Simulation summary

compound, case, method, remark, ⁶⁷Zn quadrupolar coupling constant C_Q [MHz]
amorphous Ga-Zn oxide (Ga:Zn = 1:5), "Zn atom (bonded to 4 O; 3.62 Å from the defect) at an O vacancy (charge 0; the missing O was bonded to 1 Ga and 2 Zn; nearest metals Ga at 1.6 Å, Zn at 1.6 Å, Zn at 1.7 Å, Zn at 3.2 Å and Ga at 3.3 Å)", LAK on r2SCAN geometries, such values missed their lab check; a learned potential made the glass, 23.6
low-density non-crystalline InGaZnO4 (mass density 5.53 g/cm³), "Zn atom (bonded to 4 O and 1 H; to 5 O without the defect; 1.70 Å from the defect) at interstitial H (charge -1; as H on metal; nearest metals Zn at 1.6 Å, Zn at 1.7 Å, In at 3.2 Å, In at 3.4 Å and Zn at 3.4 Å)", HSE06 on r2SCAN geometries, such values missed their lab check; a learned potential made the glass; usually not the lowest form at this charge, 14.5
amorphous Ga-Zn oxide (Ga:Zn = 1:2), "Zn atom (bonded to 4 O at 1.94 to 2.16 Å), defect-free, quenched sample 1", HSE06 on r2SCAN geometries, such values missed their lab check; a learned potential made the glass, -12.6
non-crystalline In–Ga–Zn oxide with [In]:[Ga]:[Zn] = 1:3:6, "Zn atom (bonded to 4 O at 1.89 to 2.01 Å), quenched sample no. 4, free of defects", r2SCAN with semicore states, such values missed their lab check; a learned potential made the glass, -19.4